Q: What does PBEsol give for NiPd₂Fe in No. 123?
A: The magnetic moment per atom is 1.14 μB per atom.

Task: estimate the LDA+U+SOC result for the (001) surface of HoB12 in Fm-3m (7.4 Å film).
Answer: magnetic moment per atom 0.30 μB per atom

Q: What does v2-sregTM give for VPtS₄ in No. 12?
A: The magnetic moment per atom is 0.17 μB per atom.

Q: What does PBEsol give for a thin (100)-oriented layer of VZnGa₂ (roughly 9 angstroms thick)?
A: The magnetic moment per atom is 0.13 μB per atom.

Q: What does PBEsol give for the (100) surface of K2MnI5 in I4mm (8.3 Å film)?
A: The magnetic moment per atom is 0.50 μB per atom.

Task: estimate the N12 result for the CuWO₄ (001) surface in No. 14 (slab thickness = 10.5 Å) (remark: not the ground state).
Answer: magnetic moment per atom 0.17 μB per atom

Task: estimate the PBEsol result for NiNbGe₂ in No. 129.
Answer: magnetic moment per atom 0.08 μB per atom

Q: What does PBEsol give for a thin (100)-oriented layer of NbFe₄B₂ (thickness ≈ 8 Å, indices referred to the ordered cell)?
A: The magnetic moment per atom is 0.55 μB per atom.